Simulation summary

PBEsol+D3(BJ) predicts that AgBr (space group F-43m) (+1.5% biaxial strain in the (001) plane) has a theoretical direct band gap of 0.787 eV. Experiment gives unstrained AgBr (phase not stated) a smallest direct gap of 4.44 eV (4.2 K, exciton peak plus binding energy, optical absorption).

PET-OMat-S (machine-learned potential) predicts that Cd4SnSe4Te (space group R3m, rhombohedral) has a heat of formation of -0.43 eV atom⁻¹.

PBEsol+D3 predicts that Cu2SbBr (space group P3m1, trigonal) (on the lattice of Cu2AsBr) has a DOS within ~0.4 eV of EF of 0.343 states/eV per atom.

DFT (PBEsol) gives Hf2TiO6 (space group Immm) a lowest optical phonon frequency at Γ (imaginary shown as negative) of -181.1 1/cm.

AM05 gives ordered Zr0.125Ti0.875N (space group C2/m, monoclinic) a DOS within ~0.4 eV of EF of 0.399 states/eV per atom.

PBE+D3(BJ) predicts that In8TeSSe6 (space group R3m) has an electron effective mass m* of 0.08 m_e.

DFT (PBEsol) gives TaNbCN (space group P4/mmm, tetragonal) (-1.2% biaxial strain in the (100) plane) a mean atomic volume of 10.6 Å³/atom.

DFT (PBE) predicts that MgZn4O5 (space group R3m) (+1.5% biaxial strain in the (0001) plane) has an electron effective mass m* of 0.17 m_e.

r2SCAN meta-GGA predicts that a nanosheet of MoSeTe (+1.2% biaxial strain in its plane) (remark: doubtful) has an electron affinity of 4.56 eV.

DFT-LDA predicts that CoNiSi (space group F-43m, cubic) (on the lattice of PtNiSi) has a density of states at the Fermi energy of 2.124 states/eV per atom, an avg. Fermi velocity vF of 1.428 10⁵ m/s, a spin polarisation of the electronic states near the Fermi level of -74.44 % and a largest local magnetic moment (spin contribution) of 1.396 μ_B.

MACE-MPA-0 (machine-learned potential) predicts that Sr3Ti2SnO9 (space group P4/mmm, tetragonal) (-1.6% uniaxial strain along [001]) has an energy difference ΔE with respect to the unstrained lattice of 2.815 meV atom⁻¹ and a uniaxial stress (+ tensile, − compressive) of -4.511 GPa.

DFT (PBEsol) gives ZrSnS4 (space group P-4m2, tetragonal) a density ρ of 4.450 g/cc, a nearest-neighbor distance averaged over all atoms of 2.511 Å, a lattice parameter a of 4.350 Å, a lattice parameter c of 6.669 Å and an average distance from the Zr site to its 4 nearest neighbors of 2.477 Å.

DFT (PBEsol) gives Au3In (space group P-3m1) (remark: doubtful) a DOS within ~0.2 eV of EF of 0.304 states/eV per atom.

DFT-LDA gives a nanosheet of WTe2 (+2% biaxial strain in its plane) a theoretical direct band gap of 0.999 eV.

r²SCAN+D3(BJ) predicts that PbGeBr6 (space group P312, trigonal) has a heat of formation of -0.88 eV atom⁻¹.

r2SCAN meta-GGA gives CsCl-type CaPd (remark: doubtful) an avg. Fermi velocity vF of 7.207 10⁵ m/s.

DFT (PBE) predicts that AgFeNiAl (space group F-43m) has an avg. Fermi velocity vF of 3.683 10⁵ m/s and a largest local magnetic moment (spin contribution) of 2.920 μ_B.

DFT (PBE) gives ordered Sn0.125Ge0.125Si0.75 (space group P-42m, tetragonal) a lattice parameter a of 5.645 Å, a lattice parameter c of 5.653 Å, a density ρ of 3.317 g/cc, a nearest-neighbor distance averaged over all atoms of 2.423 Å, a shortest Sn–X distance (X in the first shell) of 2.552 Å and a distance from tin to the furthest atom in its first coordination sphere of 2.552 Å.

DFT (PBE) gives Co3Pd (space group C2/m, monoclinic) (no spin) a DOS within ~0.2 eV of EF of 2.485 states/eV per atom and an avg. Fermi velocity vF of 1.971 10⁵ m/s.

rigid-ion Morse (force field) gives TiO2 (space group Fd-3m, cubic) a bulk modulus of 92 GPa. As measured, TiO2 (rutile, P42/mnm) has a bulk modulus of 213.6 GPa (single crystal, 298 K, isothermal, ultrasonic).

PBE+D3(BJ) gives 1T-HfSe2 (-0.5% biaxial strain in the (0001) plane) an out-of-plane strain ε⊥ for the (0001) orientation of 0.189 %.

rev-vdW-DF2 gives InBN2 (space group P-62m) (remark: doubtful) a reciprocal of the direction-averaged inverse hole effective mass of 0.694 m_e.

WC predicts that TiNbO4 (space group P2_1/c, monoclinic) (remark: doubtful) has a DOS within ~0.4 eV of EF of 0.598 states/eV per atom and a spin polarisation of the electronic states near the Fermi level of 28.39 %.

mBJ gives MgCr2O4 (space group I4_1/amd, tetragonal) (+3% biaxial strain in the (001) plane, other dimensions held) a magnetic moment of 0.00 μB per atom.